DFT results

Ru(C₂H₅)* → Ru(CH₃CH)* + H* on Ru(101̄1); harmonic transition-state theory on RPBE//rev-vdW-DF2; log10(kf/s⁻¹) at 200 °C 3.1; log10(kf/s⁻¹) at 300 °C 4.7; log10(kf/s⁻¹) at 400 °C 5.7; log10 of the backward rate constant in site⁻¹ s⁻¹ at 300 °C and unit coverages 6.4
*MoOCl₄ → *MoCl₄ + *O on CH₃*-precovered Mo(110), 7.1 CH₃* nm⁻², slab cell with a surface area of 1.12 nm²; harmonic transition-state theory on RPBE//rev-vdW-DF2 (remark: the layer rearranges into a higher form than its reference, and a lower one may exist; the barrier may be too high, as the path starts above the reactants' lowest state; may be too fast, as any rise to the separated fragments isn't counted); log10(kf/s⁻¹) at 200 °C 3.6; log10(kf/s⁻¹) at 300 °C 5.2; log10(kf/s⁻¹) at 400 °C 6.3